{"compound": "VSnS4", "system": "sheet, -0.75% biaxial strain in its plane", "method": "PBEsol", "mean distance to the closest neighbouring atom [Å]": 2.391, "out-of-plane distance between the outermost atoms [Å]": 2.891, "shortest S–neighbor distance in the first coordination shell [Å]": 2.349, "d_max from S to its first coordination shell [Å]": 2.570}
{"compound": "NbVO₄", "space_group": "#65", "system": "[001] axis strained by +2.25%, remaining dimensions unchanged", "method": "r2SCAN", "mean distance to the closest neighbouring atom [Å]": 1.998, "shortest Nb–neighbor distance in the first coordination shell [Å]": 1.974, "d_max from Nb to its first coordination shell [Å]": 2.019}
{"compound": "ordered In₀.₂₅Ga₀.₇₅As", "space_group": "#115", "system": "fixed InGa₃P₄ cell", "method": "PBEsol", "mean distance to the closest neighbouring atom [Å]": 2.384, "average of the 4 shortest interatomic distances from the As site [Å]": 2.404}
{"compound": "cubic perovskite BaTiO₃", "system": "sheared by +1.8% between the [001] and [110] axes", "method": "r2SCAN", "mean distance to the closest neighbouring atom [Å]": 2.161, "shortest Ba–neighbor distance in the first coordination shell [Å]": 2.809, "d_max from Ba to its first coordination shell [Å]": 2.845}
{"compound": "HfSnO₄", "space_group": "#13", "system": "fixed HfTiO₄ cell", "method": "r2SCAN", "mean distance to the closest neighbouring atom [Å]": 1.987, "average of the 6 shortest interatomic distances from the Sn site [Å]": 2.034}
{"compound": "KLaRu₂O₆", "space_group": "#123", "system": "[001] axis strained by +2.4%, remaining dimensions unchanged", "method": "PBE", "mean distance to the closest neighbouring atom [Å]": 2.138, "shortest O–neighbor distance in the first coordination shell [Å]": 1.919, "d_max from O to its first coordination shell [Å]": 2.040}
{"compound": "ordered MoSe₀.₅Te₁.₅", "space_group": "#156", "system": "[0001] axis strained by +1.6%, remaining dimensions unchanged", "method": "rev-vdW-DF2", "mean distance to the closest neighbouring atom [Å]": 2.673, "shortest Se–neighbor distance in the first coordination shell [Å]": 2.570, "d_max from Se to its first coordination shell [Å]": 2.570}
{"compound": "ordered InP₀.₃₇₅As₀.₂₅Sb₀.₃₇₅", "space_group": "#6", "system": "ε_biax = +3% in the (100) plane, all other strains zero", "method": "PBEsol", "mean distance to the closest neighbouring atom [Å]": 2.661, "shortest In–neighbor distance in the first coordination shell [Å]": 2.586, "d_max from In to its first coordination shell [Å]": 2.878}